First-principles data

With RPBE, we obtain for D0a NbNi3 a calculated band gap of 0.00 eV. With PBE0@PBE, we obtain for ordered In0.5Ga0.5Se in R3m (-0.8% biaxial strain in the (0001) plane) a calculated band gap of 1.51 eV.